Task: estimate the DFT (r2SCAN) result for one argon atom introduced into the amorphous Ti35Al15N50 structure (in one cell, at the highest saddle of the easiest endless path, with nearby atoms Ti 2.41, Ti 2.49, Ti 2.60, N 2.64, N 2.66, Ti 2.66, N 2.72, N 2.76, Ti 2.84 Å away) (remark: a learned potential made the glass; no mode is imaginary here, as the unstable one also moves the host).
Answer: frequency of the lowest of three localized Ar vibrations with the host held fixed 152 cm-1, second-highest of the three vibrational frequencies of Ar in the frozen host 220 cm-1 and highest of the three local vibrational mode (LVM) frequencies of Ar in the frozen host 311 cm-1